DFT results

## monoclinic CuAu2Zn6 (C2/m)
r2SCAN meta-GGA results
bulk modulus B: 122 GPa

## triclinic Fe3Co (P-1)
r2SCAN meta-GGA results
bulk modulus B: 197 GPa

## orthorhombic Ba5TiN4F2 (Amm2)
r2SCAN meta-GGA results
bulk modulus B: 61 GPa

## NaMnZr2F11 (C2/m)
r²SCAN+U results
bulk modulus B: 67 GPa

## tetragonal Ni8Cu (I4/mmm)
r2SCAN meta-GGA results
bulk modulus B: 213 GPa

## tetragonal SrScAg2 (P4/mmm)
r2SCAN meta-GGA results
bulk modulus B: 51 GPa

## Zn2TeSe (P-4m2)
r²SCAN+rVV10 results
bulk modulus B: 59 GPa

## tetragonal Mg3ZnO4 (P4/mmm)
r2SCAN meta-GGA results
bulk modulus B: 173 GPa

## Rh4CuGa5 (P4/mmm)
r2SCAN meta-GGA results
bulk modulus B: 188 GPa

## rhombohedral MnTi2GeO6 (R3)
r²SCAN+U results
bulk modulus B: 111 GPa

## orthorhombic BaRhBi2 (Cmcm)
r²SCAN+rVV10 results
bulk modulus B: 60 GPa

## tetragonal TaPt8 (I4/mmm)
r2SCAN meta-GGA results
bulk modulus B: 274 GPa